DFT-PBEsol run on Pd2Au2Bi (space group P4/mbm, No. 127), Ni_{Au}, 1 in 12 finished: near-Fermi-level density of states (DOS, window half-width ≈ 0.4 eV) = 0.591 states/eV per atom, near-E_F spin polarization = -5.35 %
DFT (r2SCAN) run on TaNb14Ir (space group Cmmm, No. 65), neutral V_{Nb} (site 6 of 6), 32-atom cell, from the pure elements finished: ΔE_f = 3.14 eV